Simulation summary

We ran PBEsol on a (010)-oriented BiSbSTe2 surface (Pm, No. 6) (d_slab = 6.3 Å) and found that its mean distance to the closest neighbouring atom is 2.723 Å, its separation of the film's two opposite outermost atomic planes is 4.230 Å and its minimum nearest-neighbour distance is 2.390 Å. We ran MACE-MPA-0 (machine-learned potential) on a neutral Ga vacancy (V(Ga)) in gallium mononitride (36-atom cell, N-rich growth conditions) and found that its E_f is 4.86 eV. When the neutral Mo self-interstitial (Mo(i)) in ordered W0.5Mo0.5Te2 (P-3m1, No. 164) (36-atom supercell) is calculated with PBE (remark: doubtful), the total spin moment per cell is 0.346 μB and the largest local spin magnetic moment μ_spin is 0.089 μB. We ran PBE+D3(BJ) on a (010)-oriented MgCdZn2O4 surface (Amm2, No. 38) (d_slab = 8.0 Å) (remark: doubtful: it includes the strain energy of another functional's geometry) and found that its surface energy γ is 2.49 J/m². When PbSnSSe (R3m) is calculated with PBE, the heat of formation is -0.48 eV/atom. We ran PBE on a (001)-oriented titanium(IV) oxide surface (Pnma, No. 62) (d_slab = 13.6 Å) and found that its mean distance to the closest neighbouring atom is 1.855 Å, its separation of the film's two opposite outermost atomic planes is 12.29 Å and its minimum nearest-neighbour distance is 1.797 Å. When the (010) surface of SnGeSeTe (R3m) (8.4 Å film) is calculated with optB88-vdW, the ionization potential (IP) is 4.86 eV. When GaAl5Sb5As (Pmm2, No. 25) is calculated with PBE, the cell volume per atom is 29.0 Å³ per atom.